DFT results

- CaVO3, film, in (100) orientation,, approximately 8 Å thick, with S on the outermost O sites: r2SCAN maximum site-projected spin moment 1.402 μB
- Tl2Cu2HfS4(010) surface (C2/m), 7.4-Å-thick slab: r2SCAN γ_surf 0.4 J m⁻²
- Li4MoO5 (P-1), P substituting for O (site 2 of 5), 1 in 20: r2SCAN+D3(BJ)-ATM energy of substitution 7.2 eV
- MoAl12 (Im-3), neutral Al self-interstitial, 52-atom supercell, Mo-rich conditions: PBEsol (remark: doubtful) formation energy 2.1 eV